{"formula": "rhombohedral AgCu₃O₂", "sg": "R-3m, #166", "case": "temperature: 600, bands: hse06, doping: 21", "xc": "Boltzmann transport with scattering in proportion to the density of states (r2SCAN's bands fitted to HSE06's, with spin-orbit coupling)", "Seebeck coefficient at 600 K and an electron concentration of 10²¹ cm⁻³ with a scattering rate proportional to the density of states [uV/K]": -47, "Seebeck coefficient at 600 K and a hole concentration of 10²¹ cm⁻³ with a scattering rate proportional to the density of states [uV/K]": 49}
{"formula": "realgar (As4S4)", "sg": "P21/c", "xc": "Boltzmann transport with scattering in proportion to the density of states (r2SCAN's bands fitted to HSE06's, with spin-orbit coupling)", "Seebeck coefficient at 600 K and an electron concentration of 10²¹ cm⁻³ with a scattering rate proportional to the density of states [uV/K]": -42, "Seebeck coefficient at 600 K and a hole concentration of 10²¹ cm⁻³ with a scattering rate proportional to the density of states [uV/K]": 35}